r²SCAN gives Ti$_{2}$AlC (space group R$\bar{3}$m) (-0.5% biaxial strain in the (11-20) plane) a c of 20.56 Å, a density ρ of 4.050 g/cm^3, a ⟨d$_{NN}$⟩ of 2.291 Å, a shortest C–X distance (X in the first shell) of 2.095 Å, a longest C bond length in the first coordination shell of 2.103 Å and a lattice strain Δd/d$_{0}$ of the (11$\bar{2}$0) planes of 0.192 %. As measured, unstrained Ti2AlC (211 MAX phase, P63/mmc) has a density of 4.1 g/cm³.
r²SCAN gives RbMoSeO$_{6}$ (space group P312) (+1% uniaxial strain along [11-20]) a c of 6.233 Å, a density ρ of 4.145 g/cm^3, a ⟨d$_{NN}$⟩ of 1.984 Å, a shortest Se–X distance (X in the first shell) of 1.841 Å, a longest Se bond length in the first coordination shell of 1.895 Å and an average lateral strain of -0.347 %.
r²SCAN predicts that BaGa3Si (space group I4mm) (remark: doubtful: two programs disagree under PBEsol) has a c of 10.15 Å and a ⟨d$_{NN}$⟩ of 2.751 Å.
r²SCAN gives MgPbF$_{6}$ (space group R$\bar{3}$) a c of 14.16 Å, a density ρ of 5.220 g/cm^3 and a ⟨d$_{NN}$⟩ of 1.994 Å. In the lab, it shows a = 5.25, c = 13.96 Å (LiSbF6 type, 298 K).